Calculated properties

Formula & Symmetry & Method & Remark & Directionally averaged hole effective mass (harmonic mean) [m_e] \\
\hline
AlGaO$_{3}$ & R32 & r²SCAN & doubtful & 1.492 \\